Calculated properties

SevenNet-l3i5 (machine-learned potential) run on Ta3WN4 [Imm2], -2% biaxial strain in the (010) plane finished: cell volume per atom = 10.4 Å³ per atom
HSE06 run on CuAu-ordered AlGaAs2 finished: calculated E_g^dir = 1.543 eV
PBE run on tetragonal Ni2Au [#139], ferromagnetically ordered finished: cell volume per atom = 13.4 Å³ per atom
PBE run on YC2 [I4/mmm] finished: N(E) within ~0.2 eV of E_F = 0.429 states/eV per atom, mean Fermi speed = 5.650 10⁵ m/s, Drude ħω_p (rms average over x, y and z) = 6.582 eV, in-plane Drude plasma frequency = 7.861 eV, Drude plasma energy ħω_p along the c axis = 2.524 eV, ⟨ρλ⟩ (orientational average) = 8.294 10⁻¹⁶ Ω m²
r2SCAN run on hexagonal Hf5Ge3 [#193] finished: ΔE_f = -0.73 eV per atom
r2SCAN run on TiBr2, sheet finished: effective mass of electrons = 1.26 m_0
PBE+U run on tetragonal IrFe2Sr5O10 [#139] finished: largest on-site spin moment = 4.090 μ_B
revTPSS run on NiAs-type MoN [#194], under uniaxial strain of +4.5% in the [11-20] direction finished: N(E) within ~0.2 eV of E_F = 0.481 states/eV per atom, mean Fermi speed = 6.708 10⁵ m/s